{"formula": "La2Co2P2N", "sg": "C2/m", "xc": "r2SCAN", "magnetization M [Bohr magnetons per atom]": 0.38}